Crystal & Space group & Theory & V/N [Å^3/atom] \\
\hline
Ge₁₅OsO₃₂ & C2 & r2SCANh & 9.2 \\
ZrGeSi₂Te₆ & R3 & r2SCAN+D4 & 31.3 \\
Zr2Mn2FeAl & Cmcm & DFT-r2SCAN & 16.5 \\
TiScC & Pmmn & DFT-r2SCAN & 15.2 \\
brannerite-type copper(II) metavanadate & C2/m & r2SCAN+U+rVV10 & 10.6 \\
KInS₄H₄ & I4̄ & r2SCAN+rVV10 & 20.4 \\
Ba13Ta16O48 & P4/mmm & DFT-r2SCAN & 13.9 \\
Hf₂ON₂ & Pnma & DFT-r2SCAN & 11.0 \\
CaMg30CrO32 & P4/mmm & r2SCAN+U & 9.5 \\
Ga₄Ge₃O₁₂ & P2/m & DFT-HSE06 & 10.3 \\
Cs₁₈Br₁₉ & P2/m & r2SCAN+rVV10 & 39.0 \\
Sc₅Hf₃Hg₃B₁₂Bi & P3m1 & DFT-r2SCAN & 13.4 \\